r²SCAN+rVV10 gives orthorhombic SrRbBr2Cl (Cmcm) a ratio of bulk to shear moduli (K/G) of 2.19, a compressional wave velocity of 3.11 km s⁻¹, a transverse acoustic velocity of 1.66 km s⁻¹, a mean acoustic wave velocity of 1.85 km s⁻¹, a characteristic Debye temperature Θ of 170 K and a κ_ph,min of 0.34 W/(m K).

HSE06 predicts that tetragonal MgCu2Tl3F9 (P4/mmm) has a theoretical minimum direct band gap of 2.12 eV.

r²SCAN+rVV10 gives monoclinic Nb2AuS6 (C2/m) a stiffness coefficient c46 of -2.4 GPa.

HSE06 gives Ca3RhO6 (R-3) a theoretical minimum direct band gap of 1.70 eV.

r²SCAN+rVV10 predicts that orthorhombic InLiNa2Sb2 (Ibam) has a V_zz(Na) of 0.59 ×10²¹ V/m², an asymmetry parameter of the electric field gradient at Na of 0.73, a size of the Na NMR quadrupolar coupling C_Q of 1.48 MHz, a highest ν_NQR(Na) of 0.806 MHz, a V_zz(Li) of 0.05 ×10²¹ V/m² and an asymmetry parameter of the electric field gradient at Li of 0.77.

r2SCAN gives monoclinic Nb4TaTi (C2/m) an avg. Bader charge (Ti) of 0.88 e, an avg. Bader charge (Ta) of -0.26 e and an avg. Bader charge (Nb) of -0.15 e.

r2SCAN gives KSr3IrO6 (R-3c) an abs(m_spin) on Ir (SOC) of 0.63 μ_B.

r²SCAN+U gives Li3MgNi3O8 (P1) a m_e* (DOS) of 2.7 m₀, an effective DOS N_c (T = 300 K) of 1.1e+20 per cm³, a CB1–CB2 separation within the CBM spin channel of 0.47 eV, a separation between the spin-up and spin-down conduction band minima of 0.31 eV, a hole effective mass of 2.3 m₀ and a m*_DOS,h of 3.0 m₀.

r²SCAN+U predicts that monoclinic K2NiN4O12 (Cc) has an average electron effective mass of 11.00 m₀.

r²SCAN+rVV10 predicts that triclinic C11H16N2O6Zn (P1) has an average electron effective mass of 8.10 m₀.

r2SCAN predicts that D023 ZnCu3 has an interband contribution to ε_2 at 0.5 eV of 161, an interband contribution to ε_2 at 0.75 eV of 44, an interband contribution to ε_2 at 1 eV of 12, an interband contribution to ε_2 at 1.25 eV of 5.4, an interband contribution to ε_2 at 1.5 eV of 3.0 and an interband contribution to ε_2 at 2 eV of 2.5.

r2SCAN predicts that monoclinic FeCr3Hf2 (C2/m) has a DOS at the Fermi level of 0.57 per eV per atom.